| Compound | Space group | System | Method | Remark | Result |
|---|---|---|---|---|---|
| AgInTeS | Cc, no. 9 | V_Ag | HSE06 | - | (0/1−) level relative to the valence band maximum 0.04 eV; (0/1−) level's depth below the conduction band minimum 1.11 eV |
| Y2(CN2)3 | C2/m | Hf on Y's site | DD-RSH-CAM | - | (1+/1−) level relative to the valence band maximum 4.15 eV; (1+/1−) level's depth below the conduction band minimum 0.39 eV |
| As4Be2GeSn | I-4 | Sn-site Dy | HSE06 | 4f levels left out | (0/1−) level relative to the valence band maximum 0.03 eV; (0/1−) level's depth below the conduction band minimum 1.28 eV |
| Na3As-type Li3P | - | Zn_Li, site 2b at 0 0 0.25 | HSE06 | - | (1+/0) level relative to the valence band maximum 1.27 eV; (1+/0) level's depth below the conduction band minimum 0.04 eV |
| baddeleyite-type HfO2 | - | Sc_Hf-Mg_Hf | HSE06 | the host may rearrange around Mg_Hf–Sc_Hf(+1) | (1+/0) level relative to the valence band maximum 0.44 eV; (1+/0) level's depth below the conduction band minimum 5.24 eV |
| α-Al2O3 | R-3c | C on Al's site next to La on Al's site | PBE0 | - | (2+/1+) level relative to the valence band maximum 1.49 eV; (1+/0) level relative to the valence band maximum 4.90 eV; (0/1−) level relative to the valence band maximum 5.51 eV; (1−/2−) level relative to the valence band maximum 6.20 eV |
| Ca4Bi2O | I4/mmm | Bi on O's site | HSE06 | - | (0/1−) level relative to the valence band maximum 1.02 eV; (0/1−) level's depth below the conduction band minimum 0.40 eV |
| ordered Hf0.5Zr0.5O2 | Pc, no. 7 | W_Hf-Sc_Hf, an ordered alloy | HSE06 | - | (1−/2−) level relative to the valence band maximum 4.82 eV; (1−/2−) level's depth below the conduction band minimum 0.76 eV |